{"compound": "hydroxylated monoclinic ZrO2(-111), with 4.5 bridging OH per nm²", "system": "S atom (bonded to 2 H, and to Zr of the surface; donating an H bond to O) of intact adsorbed H2S, coverage 0.75 per nm²", "method": "PBEsol ΔSCF on r2SCAN+rVV10 geometries", "remark": "not checked against measurements; at best metastable, as a reacted form is lower", "core-level S 2p3/2 binding-energy shift (relative to S bonded to 2 H in gaseous H2S) [eV]": -1.59}